CH2CO adsorbed on the Ru(0001) surface; rev-vdW-DF2; shortest adsorbate-to-substrate C–Ru bond distance 2.07 Å; shortest adsorbate-to-substrate O–Ru bond distance 2.06 Å; C–H bond distance in the adsorbate 1.10 Å; adsorbate C–C bond length 1.44 Å; C–O bond distance in the adsorbate 1.31 Å